{"formula": "Na3Rh2PuS6", "sg": "C2/m", "xc": "DFT-r2SCAN", "energy of formation [eV/atom]": -1.2}
{"formula": "La4IrAsTe2", "sg": "P2/m", "xc": "r²SCAN+rVV10", "states at the Fermi level [per eV per atom]": 0.57}